First-principles data

Mg3Ta6O11 (P-3m1, No. 164), Se dopant on an O site (SeO) (next to 4 Ta), 1 out of 22 by HSE (remark: doubtful: it includes the strain energy of another functional's geometry) -> substitutional energy 6.46 eV
Zr5ZnSn3 (P63/mcm, No. 193), Au dopant on a Zn site (AuZn), 1 out of 4 by r²SCAN+SOC (remark: doubtful: it includes the strain energy of another functional's geometry) -> substitutional energy -0.15 eV
Hf3Ge2 (P4/mbm), Bi substituting for Hf (4-fold site), 1 in 18 by GGA-PBEsol -> substitutional energy 2.67 eV
HfCr6P4 (P-6m2, No. 187), As dopant on a P site (AsP) (6-fold site), 1 out of 12 by r²SCAN+rVV10 (remark: doubtful: it includes the strain energy of another functional's geometry) -> substitutional energy -2.15 eV
ScAuZnIn (F-43m), Cu substituting for Zn, 1 in 8 by GGA-PBEsol -> substitutional energy -0.14 eV
Hf2S (dihafnium sulfide) (P63/mmc, No. 194), Mn dopant on a Hf site (MnHf), 1 out of 16 by r²SCAN+rVV10 -> substitutional energy 0.95 eV
Nb5Mo (P4/mmm), Mn substituting for Nb (site 1 of 3), 1 in 20 by MACE-MPA-0 (machine-learned potential) -> substitutional energy -0.33 eV
Pt3Al (I4/mcm), Ta substituting for Al, 1 in 8 by PET-OMat-S (machine-learned potential) -> substitutional energy -0.44 eV